According to RPBE, interstitial F in Al3Ni2 (P-3m1) (having pushed one Ni off its site) (remark: not checked against measurements; a lower pair with a displaced host atom isn't counted) has a relative formation energy of F (most stable site = 0) under extreme Ni-rich conditions, at which a native defect forms at no energy cost of 0.00 eV, a relative formation energy of F (most stable site = 0) under extreme Al-rich conditions, at which a native defect forms at no energy cost of 0.64 eV and a relative formation energy of F (most stable site = 0) at chemical potentials midway between the two limits of 0.20 eV.